Calculated properties

## AgAl2FeRh4 [#123]
optB88-vdW results
net magnetic moment μ: 0.5 μB per atom